Simulation summary

HISS gives the (10-11) surface of SrMg2As2 in P-3m1 (10.1 Å film) a VBM depth below vacuum of 4.36 eV.
HISS gives the (110) surface of IrCuO4 in I41md (4.4 Å film) (remark: doubtful) a calculated minimum vertical band gap of 0.286 eV.
r2SCAN meta-GGA predicts that CoPt₃Cu₂ in Pmm2 has a density of states N(E) averaged over approximately E_F ± 0.2 eV of 0.791 states/eV per atom, a DOS spin polarization near E_F of -32.91 % and a highest spin moment of any atom of 2.179 μB.
vdW-DF3-opt1 predicts that MgSbSe₂I(100) surface in C2/m (19.8 Å film) has a calculated bandgap energy of 0.91 eV.
HSE06+D3(BJ) gives a 2D form of WSSe in Pnma (1 layer) an EA of 3.57 eV.
PET-MAD-S 1.6 (machine-learned potential) predicts that Y₃AgPd₈Bi₄ in I4/mmm has a K_0 of 92 GPa.
DFT (PBEsol) predicts that Se substituting for Br in K2PtBr4 in P4/mmm (1 in 16) has a M_tot per cell of 1 μB.
PBEsol+DMFT predicts that Ti4Fe5Ga in P4/mmm has a maximum PM-phase persistent d-shell moment of 0.247 μB, a largest equal-time local magnetic moment of any d shell of 1.711 μB and a QP mass enhancement of 1.313.